Simulation summary

1. CoCuAl3 (I4mm), +2% biaxial strain in the (001) plane: DFT-PBE density of states within about 0.2 eV of the Fermi level 0.401 states/eV per atom, mean in-plane stress, positive in tension 1.949 GPa
2. TaHfTe4, 2D sheet, +3% biaxial strain in its plane: DFT-PBE density of states within about 0.2 eV of the Fermi level 0.532 states/eV per atom, energy relative to the unstrained cell 14.02 meV/atom, mean in-plane stress, positive in tension 1.802 N/m
3. MgZnS2 (P4/mmm): DFT-PBE (remark: doubtful) density of states within about 0.2 eV of the Fermi level 0.041 states/eV per atom
4. Ti2CSi (R-3m, #166), +1.5% biaxial strain in the (10-10) plane, other dimensions held: DFT-PBEsol density of states within about 0.2 eV of the Fermi level 0.508 states/eV per atom, mean Fermi velocity 3.840 10⁵ m/s, energy relative to the unstrained cell 7.303 meV/atom, mean in-plane stress, positive in tension 5.753 GPa
5. ordered Hf0.25Zr0.75N (Pm-3m, #221): DFT-PBE density of states within about 0.2 eV of the Fermi level 0.324 states/eV per atom
6. Bi2AlTl (P4/mmm, #123): DFT-PBE (remark: doubtful: the k-mesh, or the interpolation on it, may be too coarse) density of states within about 0.2 eV of the Fermi level 0.444 states/eV per atom, mean Fermi velocity 6.560 10⁵ m/s
7. CoFeLa2Si2 (P-4m2, #115), -2.25% biaxial strain in the (001) plane, other dimensions held: DFT-PBE (remark: doubtful: the average over energy may be far from the value at the Fermi level itself, and can even change the other way) density of states within about 0.2 eV of the Fermi level 0.467 states/eV per atom
8. ZrAgZnC2 (I-4m2), -2.4% biaxial strain in the (001) plane: revPBE density of states within about 0.2 eV of the Fermi level 0.446 states/eV per atom, energy relative to the unstrained cell 13.98 meV/atom, mean in-plane stress, positive in tension -4.769 GPa
9. IrPdGe (P63/mmc, #194): DFT-PBEsol density of states within about 0.2 eV of the Fermi level 0.536 states/eV per atom
10. AlBNSb (R3m, #160): DFT (r2SCAN) density of states within about 0.2 eV of the Fermi level 0.148 states/eV per atom
11. NbAlAs2Cl2 (P2/m, #10), at 4 GPa: PBE+D3(BJ) (remark: doubtful) density of states within about 0.2 eV of the Fermi level 0.472 states/eV per atom
12. B2 RuSc (Pm-3m, #221), at 16 GPa: TPSS density of states within about 0.2 eV of the Fermi level 0.731 states/eV per atom, mean Fermi velocity 6.138 10⁵ m/s
13. MoSi2C3 (P3m1, #156): DFT-PBEsol density of states within about 0.2 eV of the Fermi level 0.240 states/eV per atom
14. Pt3Cd (Pm-3m): DFT (r2SCAN) density of states within about 0.2 eV of the Fermi level 0.893 states/eV per atom, mean Fermi velocity 4.468 10⁵ m/s, shear modulus (Hill average) 57.60 GPa, Young's modulus (Hill average) 158.4 GPa, elastic constant C11 262.0 GPa, elastic constant C12 187.1 GPa
15. ordered Ta0.5Nb1.5Mo (P-3m1, #164), +0.75% shear strain between [0001] and [1-100]: DFT-PBEsol density of states within about 0.2 eV of the Fermi level 0.847 states/eV per atom, energy relative to the unstrained cell 0.188 meV/atom, shear stress 0.490 GPa
16. ordered Zr0.5Ti0.5NbSi2 (Pmm2, #25), at 5 GPa: DFT-PBE density of states within about 0.2 eV of the Fermi level 0.539 states/eV per atom
17. ZnGeN2 (P-6m2, #187): DFT-PBE density of states within about 0.2 eV of the Fermi level 0.353 states/eV per atom
18. ordered Hf0.5Zr0.5Mo2 (F-43m, #216), at 15 GPa: r2SCAN+D3(BJ)-ATM+SOC density of states within about 0.2 eV of the Fermi level 0.490 states/eV per atom
19. GaAlNAs (Pmm2), +1.5% uniaxial strain along [100]: DFT-PBE (remark: doubtful) density of states within about 0.2 eV of the Fermi level 0.135 states/eV per atom
20. Al2RuMo5 (P-4m2, #115), -1.6% biaxial strain in the (110) plane: DFT-PBE (remark: doubtful) density of states within about 0.2 eV of the Fermi level 0.577 states/eV per atom
21. Sn2SiC (Cm, #8), on the lattice of Ge2SiC: DFT (r2SCAN) (remark: doubtful) density of states within about 0.2 eV of the Fermi level 0.290 states/eV per atom
22. CuCl2 (P4/mmm): GFN1-xTB (tight binding) density of states within about 0.2 eV of the Fermi level 0.482 states/eV per atom, mean Fermi velocity 3.665 10⁵ m/s
23. GaBAsSb (Pmm2, #25): DFT (LDA) (remark: doubtful) density of states within about 0.2 eV of the Fermi level 0.047 states/eV per atom
24. Ag2BaO2 (P-3m1, #164): DFT-PBEsol (remark: doubtful) density of states within about 0.2 eV of the Fermi level 0.059 states/eV per atom